Within PBEsol, triclinic GeInO7ScSi (P1, no. 1) (+2.4% biaxial strain in the (001) plane, other dimensions held) (remark: doubtful) is found to have an energy relative to the unstrained structure of 13.52 meV per atom.

Hf2TiMoSi4 (Pm) was studied in revPBE, where its DOS within ~0.2 eV of EF equals 0.523 states/eV per atom.

trigonal Al4GaN6Sc (P3m1, no. 156) was studied in LDA, where its K0 equals 196 GPa.

Within r2SCAN+rVV10, monoclinic PtSe4Sn (P2/m, no. 10) (+0.5% biaxial strain in the (100) plane) is found to have a calculated energy gap of 0.4 eV.

Within MACE-MPA-0 (machine-learned potential), MgCdSn2O6 (R3) (+2% biaxial strain in the (0001) plane) is found to have a mean atomic volume of 13 Å³ per atom.

Within PET-MAD-S 1.6 (machine-learned potential), a sheet of HfS2 (hafnium disulfide) (+1% uniaxial strain along a shortest lattice vector) is found to have an energy relative to the unstrained structure of 0.826 meV per atom and a uniaxial stress (tension positive) of 0.695 N/m.

Within HSE06@PBE, monoclinic SSeSn (Cm, no. 8) (+1.6% biaxial strain in the (001) plane, other dimensions held) is found to have a calculated minimum direct band gap of 1.599 eV.

trigonal Hg4SSe3 (P3m1, no. 156) was studied in PBEsol, where its K0 equals 53 GPa.

Within PBE, tetragonal Ba2CeNbO6 (P4/mmm, no. 123) is found to have a net magnetic moment μ of 0.0 μB per atom.

monoclinic N3Nb2Ta (C2/m, no. 12) (at 2.5 GPa) was studied in PBE, where its mean atomic volume equals 11 Å³ per atom.

Within PBEsol, cubic In3NaP4Sr (P-43m, no. 215) is found to have a heat of formation of -0.3 eV/atom.

Within PBE, trigonal AlAs2Ga (P3m1, no. 156) is found to have a mean atomic volume of 24 Å³ per atom.

Within PBE, trigonal AlC3Ti2W2 (P3m1, no. 156) (+0.5% biaxial strain in the (0001) plane) is found to have a mean atomic volume of 12 Å³ per atom.

trigonal BIn2OTi4 (P-3m1, no. 164) was studied in MACE-MPA-0 (machine-learned potential) (remark: without LO-TO splitting), where its ω_max(Γ) equals 451 cm⁻¹.

Within r2SCAN, a sheet of MnBr2 (manganese bromide) (on the lattice of MnCl2) is found to have a VBM depth below vacuum of 6.2 eV.

monoclinic HfO5W (C2, no. 5) was studied in r2SCAN, where its mean atomic volume equals 12 Å³ per atom.